GGA-PBEsol gives the band of the rock of CH3 bonded to C (the lower in wavenumber of 2 such; 2 modes per cell) at the reacting site after the step O-H* + Hf(MeCp)2Me(OMe) → O-Hf(MeCp)2Me* + MeOH on α-cristobalite SiO2(101) with 4.9 single silanols per nm² (1.6 nm² cell) (remark: not checked against measurements; the product may have lower forms) an infrared intensity per cell for polarization perpendicular to the surface of 2.2 km/mol.